Calculated properties

At the r2SCAN meta-GGA level, Zr on the Ca site (Zr_{Ca}) in scheelite-type calcium tungsten oxide (Zr doping level: 25%) (remark: doubtful: the moment doesn't fit the electron count, so bands are partly filled on this k-mesh) shows a net spin magnetization integrated over the cell of 1.259 Bohr magnetons and a maximum site-projected spin moment of 0.469 Bohr magnetons.
At the TM level, Er on the Hf site (Er_{Hf}) in cubic hafnium(IV) nitride (I-43d) (1 of 12 replaced) (remark: doubtful) shows a net spin magnetization integrated over the cell of 3.187 Bohr magnetons and a maximum site-projected spin moment of 2.906 Bohr magnetons.
At the r2SCAN+rVV10 level, Hf on the vanadium site (Hf_{V}) (site 1 of 2) in monoclinic indium vanadate (C2/m) (1 of 4 replaced) shows a net spin magnetization integrated over the cell of 1 Bohr magnetons and a maximum site-projected spin moment of 0.478 Bohr magnetons.
According to r2SCAN meta-GGA, a neutral Cr-on-Ir antisite (site 1 of 2) in CrIr2Rh (I-4m2) (32-atom cell) (remark: doubtful) has a net spin magnetization integrated over the cell of 16.96 Bohr magnetons and a maximum site-projected spin moment of 2.776 Bohr magnetons.
At the optB86b-vdW level, Al on the Ga site (Al_{Ga}) in Pt-Ni-Ga compound Pt2NiGa (P4/mmm) (1 of 8 replaced) (remark: doubtful: the cells may be in different spin or electronic states, so their differences needn't come from the stated change) shows a net spin magnetization integrated over the cell of 4.021 Bohr magnetons.
At the HSE06+D3(BJ) level, P on the Te site (P_{Te}) (site 2 of 5) in TiPt4Se5Te5 (P3m1) (P doping level: 6.67%) (remark: doubtful: the run may have ended in a false, metastable or unconverged electronic or spin state) shows a net spin magnetization integrated over the cell of 0.026 Bohr magnetons and a maximum site-projected spin moment of 0.035 Bohr magnetons.
According to r2SCAN meta-GGA, Ti substituting for Lu in Lu2Sn2O7 (Fd-3m) (1 in 8) has a net spin magnetization integrated over the cell of 1 Bohr magnetons and a maximum site-projected spin moment of 0.774 Bohr magnetons.
According to HSE06 hybrid DFT, Sn on the Sb site (Sn_{Sb}) in strontium manganese antimonide SrMn2Sb2 (P-3m1) (1 of 12 replaced) (remark: doubtful) has a net spin magnetization integrated over the cell of 0.000 Bohr magnetons and a maximum site-projected spin moment of 4.407 Bohr magnetons.
At the vdW-DF2 level, Au substituting for Tl (site 1 of 2) in KTl (P63/mmc) (1 in 16) (remark: doubtful: the moment doesn't fit the electron count, so bands are partly filled on this k-mesh) shows a net spin magnetization integrated over the cell of 1.139 Bohr magnetons and a maximum site-projected spin moment of 0.054 Bohr magnetons.
According to MS1, Nb substituting for Ga in delafossite CuGaO2 (R-3m) (14.3% Nb) (remark: doubtful) has a net spin magnetization integrated over the cell of 1.926 Bohr magnetons.
According to r2SCAN meta-GGA, Lu substituting for Zr in MgZrNb2O8 (P2) (1 in 4) has a net spin magnetization integrated over the cell of 1 Bohr magnetons and a maximum site-projected spin moment of 0.088 Bohr magnetons.
According to r2SCAN meta-GGA, a neutral F vacancy (site 2 of 2) in KBaVF6 (P3m1) (27-atom cell) has a net spin magnetization integrated over the cell of 7 Bohr magnetons and a maximum site-projected spin moment of 2.022 Bohr magnetons.
According to r2SCAN+D3(BJ), Zn on the As site (Zn_{As}) in KNa2AsI6 (R3) (1 of 4 replaced) has a net spin magnetization integrated over the cell of 1 Bohr magnetons and a maximum site-projected spin moment of 0.098 Bohr magnetons.
At the DFT (PBEsol) level, V substituting for Hf (site 1 of 2) in Pb3Hf2TiO9 (P3m1) (1 in 4) shows a net spin magnetization integrated over the cell of 1 Bohr magnetons and a maximum site-projected spin moment of 0.886 Bohr magnetons.
At the MS-B86bl level, Cu on the Ni site (Cu_{Ni}) in calcium nickel oxide CaNi2O5 (Cmcm) (Cu doping level: 25%) (remark: not the ground state; doubtful) shows a net spin magnetization integrated over the cell of 5.674 Bohr magnetons.
According to DFT (PBEsol), a neutral Ba monovacancy (V_{Ba}) in BaLaNO (Pmc2_1) (32-atom supercell) (remark: doubtful: the moment doesn't fit the electron count, so bands are partly filled on this k-mesh) has a net spin magnetization integrated over the cell of 1.731 Bohr magnetons and a maximum site-projected spin moment of 0.251 Bohr magnetons.
At the r2SCAN meta-GGA level, Ir on the Si site (Ir_{Si}) in hafnon (hafnium orthosilicate) (1 of 8 replaced) shows a net spin magnetization integrated over the cell of 1 Bohr magnetons and a maximum site-projected spin moment of 0.461 Bohr magnetons.
According to r2SCAN meta-GGA, Si on the vanadium site (Si_{V}) in B-vanadium(V) oxide (C2/c) (1 of 8 replaced) has a net spin magnetization integrated over the cell of 1 Bohr magnetons and a maximum site-projected spin moment of 0.730 Bohr magnetons.
According to MS-B86bl, Na on the Ge site (Na_{Ge}) in orthorhombic copper germanate (Pmma) (1 of 6 replaced) (remark: not the ground state) has a net spin magnetization integrated over the cell of 5 Bohr magnetons and a maximum site-projected spin moment of 0.750 Bohr magnetons.
At the PBEsol+D3(BJ) level, Ge substituting for Al in CuAlCl4 (I-4) (1 in 5) shows a net spin magnetization integrated over the cell of 1 Bohr magnetons and a maximum site-projected spin moment of 0.149 Bohr magnetons.
At the r2SCAN meta-GGA level, Mo substituting for Al in B2 RhAl (Pm-3m) (1 in 16) (remark: doubtful) shows a net spin magnetization integrated over the cell of 2.442 Bohr magnetons.
According to r2SCAN meta-GGA, H on the O site (H_{O}) (4-fold site) in barium uranium copper oxide Ba2UCuO6 (I4/m) (1 of 18 replaced) has a net spin magnetization integrated over the cell of 2 Bohr magnetons and a maximum site-projected spin moment of 0.584 Bohr magnetons.
At the r2SCAN meta-GGA level, a neutral I monovacancy (V_{I}) (site 2 of 2) in sodium thallium bismuth iodide Na2TlBiI6 (R3) (30-atom supercell) shows a net spin magnetization integrated over the cell of 1 Bohr magnetons and a maximum site-projected spin moment of 0.473 Bohr magnetons.
At the r2SCAN meta-GGA level, K3Cd3OCl8 (P1) (intermediate pair) shows a net spin magnetization integrated over the cell of 2 Bohr magnetons and a maximum site-projected spin moment of 0.743 Bohr magnetons.